Calculated properties

r²SCAN run on CeTiGe2 (Pbcm, #57) finished: volume = 21.0 Å³ per atom
r²SCAN run on CuSc3O5 (P2_1/m, #11) finished: volume = 12.1 Å³ per atom
r2SCAN+U run on CuNi4O5 (I4/m) finished: volume = 9.2 Å³ per atom
r²SCAN run on FeSn2Sb (I41/acd) finished: volume = 23.2 Å³ per atom
r2SCAN+U run on TiIrF5 (C2/m, #12) finished: volume = 14.4 Å³ per atom
HSE06 run on LaTa2NbN6 (P2_1/c, #14) finished: volume = 12.9 Å³ per atom
r²SCAN run on BaSrIn2Se5 (Pna2_1, #33) finished: volume = 32.5 Å³ per atom
r²SCAN run on Ca3TiOS4 (P1) finished: volume = 20.6 Å³ per atom
r2SCAN+U run on RuWO4 (P2_12_12, #18) finished: volume = 10.5 Å³ per atom
HSE06+D3 run on MnRuO3(SO4) (P-1, #2) finished: volume = 11.6 Å³ per atom
r2SCAN+rVV10 run on HfWO5 (P4/nmm) finished: volume = 14.7 Å³ per atom
r²SCAN run on Pt4Ge (Cmcm, #63) finished: volume = 15.7 Å³ per atom
r2SCAN+rVV10 run on YCuAlP (P2_1/m, #11) finished: volume = 17.9 Å³ per atom
r2SCAN+rVV10 run on Cu2ZnSnO4 (I-42m, #121) finished: volume = 11.6 Å³ per atom
r²SCAN run on (NH4)3Ta3Cl10 (R-3m, #166) finished: volume = 17.4 Å³ per atom
r²SCAN run on YGeN2 (Pmm2, #25) finished: volume = 13.8 Å³ per atom
r2SCAN+rVV10 run on HgGeMoBr6 (P-1) finished: volume = 30.7 Å³ per atom
r2SCAN+rVV10 run on SnWO3 (P-1, #2) finished: volume = 15.3 Å³ per atom
r²SCAN run on La3ScGe3 (Cc) finished: volume = 27.1 Å³ per atom
r²SCAN run on Fe2SiO5 (I4_1/amd, #141) finished: volume = 11.2 Å³ per atom
r2SCAN+U run on Mo3O5 (P-3c1, #165) finished: volume = 11.7 Å³ per atom
r2SCAN+rVV10 run on Cu3CdSbS5 (Pmn21) finished: volume = 20.2 Å³ per atom
r²SCAN run on CaNb4Pd2 (P4_2/mnm, #136) finished: volume = 20.3 Å³ per atom
r2SCAN+rVV10 run on LaBi2ScO6 (P4/mmm, #123) finished: volume = 15.1 Å³ per atom